At the DFT (r2SCAN) level, α-Ga2O3:Nb (R-3c) with Nb_Ga on 6.25% of Ga sites, 2.6×10²¹ cm⁻³ (periodic array of neutral dopants, at the undoped r2SCAN lattice, no spin-orbit coupling) (remark: the same calculation in HSE06 missed its lab check; dopant states pin the Fermi level, so the carrier count is an estimate) shows an optical effective mass along the c axis (undoped host, rigid bands, same electron concentration) of 0.283 m₀ and a conductivity effective mass perpendicular to c (pristine host, rigid-band model, same electron density) of 0.274 m₀.
At the LAK on r2SCAN geometries level, O-doped AlN (P63mc, 2.78% of N sites substituted, 1.3×10²¹ cm⁻³) (periodic array of neutral dopants, at the undoped r2SCAN lattice, no spin-orbit coupling) (remark: the same calculation in HSE06 missed its lab check) shows an optical effective mass along the c axis (undoped host, rigid bands, same electron concentration) of 0.460 m₀ and a conductivity effective mass perpendicular to c (pristine host, rigid-band model, same electron density) of 0.524 m₀.
At the TASK on r2SCAN geometries level, InAlP2 in the P-4m2 structure with 6.25% substitution of Al by Cd (6.8×10²⁰ cm⁻³) (ordered alloy, periodic array of neutral dopants, at the undoped r2SCAN lattice, no spin-orbit coupling) (remark: the same calculation in HSE06 missed its lab check) shows an optical effective mass along c of the undoped host in the rigid-band approximation at the same hole concentration of 0.723 m₀ and an optical effective mass perpendicular to the c axis of the undoped host in the rigid-band approximation at the same hole concentration of 0.613 m₀.
At the DFT (r2SCAN) level, rhombohedral InGaZnO4 (R3m) with Sb substituting for 25% of the Zn (3.1×10²¹ dopants per cm³) (crystal with Ga and Zn in separate layers, periodic array of neutral dopants, at the undoped r2SCAN lattice, site symmetry 1, no spin-orbit coupling) (remark: the same calculation in HSE06 missed its lab check; the host is distorted throughout the cell; another form is close in energy, and other methods may prefer it) shows an optical effective mass along the c axis (undoped host, rigid bands, same electron concentration) of 1.01 m₀ and a conductivity effective mass perpendicular to c (pristine host, rigid-band model, same electron density) of 0.561 m₀.
According to HSE06 on r2SCAN geometries, Si3Ge in the P-4m2 structure with 3.12% substitution of Ge by Bi (3.8×10²⁰ cm⁻³) (ordered alloy, periodic array of neutral dopants, at the undoped r2SCAN lattice, no spin-orbit coupling) (remark: this method missed its lab check) has an optical effective mass along the c axis (undoped host, rigid bands, same electron concentration) of 0.350 m₀ and a conductivity effective mass perpendicular to c (pristine host, rigid-band model, same electron density) of 0.470 m₀.
At the LAK on r2SCAN geometries level, Tl-doped InGaZnO4 (R3m, 6.25% of Zn sites, 7.7×10²⁰ cm⁻³) (crystal with Ga and Zn in separate layers, periodic array of neutral dopants, at the undoped r2SCAN lattice, no spin-orbit coupling) (remark: the same calculation in HSE06 missed its lab check) shows an optical effective mass along the c axis (undoped host, rigid bands, same electron concentration) of 0.400 m₀ and a conductivity effective mass perpendicular to c (pristine host, rigid-band model, same electron density) of 0.391 m₀.
According to HSE06 on r2SCAN geometries, heavily zinc-doped InAlP2 (P-4m2) with 12.5% aluminum-site substitution (1.4×10²¹ cm⁻³) (ordered alloy, periodic array of neutral dopants, at the undoped r2SCAN lattice, no spin-orbit coupling) (remark: this method missed its lab check) has an optical effective mass along c of the undoped host in the rigid-band approximation at the same hole concentration of 0.690 m₀ and an optical effective mass perpendicular to the c axis of the undoped host in the rigid-band approximation at the same hole concentration of 0.656 m₀.
At the DFT (r2SCAN) level, α-Ga2O3 (R-3c) with Hf on 1.56% of the Ga sites (6.5×10²⁰ cm⁻³) (periodic array of neutral dopants, at the undoped r2SCAN lattice, no spin-orbit coupling) (remark: the same calculation in HSE06 missed its lab check) shows an optical effective mass along the c axis (undoped host, rigid bands, same electron concentration) of 0.385 m₀ and a conductivity effective mass perpendicular to c (pristine host, rigid-band model, same electron density) of 0.368 m₀.
At the TASK on r2SCAN+rVV10 geometries level, iodine-doped 2H-MoTe2 (P63/mmc) at a doping level of 2.6×10²⁰ atoms/cm³ (1% Te-site substitution) (bulk layered crystal, periodic array of neutral dopants, at the undoped r2SCAN+rVV10 lattice, no spin-orbit coupling) (remark: the same calculation in HSE06 missed its lab check) shows an optical effective mass along the c axis (undoped host, rigid bands, same electron concentration) of 1.10 m₀ and a conductivity effective mass perpendicular to c (pristine host, rigid-band model, same electron density) of 0.583 m₀.
According to TASK on r2SCAN geometries, C-doped InN (P63mc, 6.25% of In sites substituted, 2.0×10²¹ cm⁻³) (periodic array of neutral dopants, at the undoped r2SCAN lattice, site symmetry m, no spin-orbit coupling) (remark: the same calculation in HSE06 missed its lab check; the host is distorted throughout the cell) has an optical effective mass along the c axis (undoped host, rigid bands, same electron concentration) of 0.498 m₀ and a conductivity effective mass perpendicular to c (pristine host, rigid-band model, same electron density) of 0.539 m₀.
At the HSE06 on r2SCAN geometries level, InAlP2 in the P-4m2 structure with 6.25% substitution of Al by Zn (6.8×10²⁰ cm⁻³) (ordered alloy, periodic array of neutral dopants, at the undoped r2SCAN lattice, no spin-orbit coupling) (remark: this method missed its lab check) shows an optical effective mass along c of the undoped host in the rigid-band approximation at the same hole concentration of 0.710 m₀ and an optical effective mass perpendicular to the c axis of the undoped host in the rigid-band approximation at the same hole concentration of 0.606 m₀.
At the TASK on r2SCAN geometries level, Br:CdSe in the wurtzite (P6₃mc) structure at [Br] = 4.9×10²⁰ cm⁻³, i.e. 2.78% of the Se sites (periodic array of neutral dopants, at the undoped r2SCAN+rVV10 lattice, no spin-orbit coupling) (remark: the same calculation in HSE06 missed its lab check) shows an optical effective mass along the c axis (undoped host, rigid bands, same electron concentration) of 0.311 m₀ and a conductivity effective mass perpendicular to c (pristine host, rigid-band model, same electron density) of 0.357 m₀.
At the TASK on r2SCAN+rVV10 geometries level, rhenium-doped 2H-MoS2 (P63/mmc) at a doping level of 7.7×10²⁰ atoms/cm³ (4.17% Mo-site substitution) (bulk layered crystal, periodic array of neutral dopants, at the undoped r2SCAN+rVV10 lattice, no spin-orbit coupling) (remark: the same calculation in HSE06 missed its lab check) shows an optical effective mass along the c axis (undoped host, rigid bands, same electron concentration) of 4.69 m₀ and a conductivity effective mass perpendicular to c (pristine host, rigid-band model, same electron density) of 0.528 m₀.
At the HSE06 on r2SCAN geometries level, InGaZnO4 (R3m) with Br on 2.78% of the O sites (1.4×10²¹ cm⁻³) (crystal with Ga and Zn in separate layers, periodic array of neutral dopants, site beside 1 Ga and 3 Zn, at the undoped r2SCAN lattice, site symmetry m, no spin-orbit coupling) (remark: this method missed its lab check) shows an optical effective mass along the c axis (undoped host, rigid bands, same electron concentration) of 0.534 m₀ and a conductivity effective mass perpendicular to c (pristine host, rigid-band model, same electron density) of 0.424 m₀.